Simulation summary

We ran HSE06 with independent particles on the nickel palladium fluoride NiPdF6 in R-3, rhombohedral (wavelength: 589) and found that its absorption coefficient at 589 nm on HSE06's bands is 0 per μm, its electronic permittivity by independent particles on HSE06's bands is 3.46 and its Abbe number on HSE06's bands is 12.3.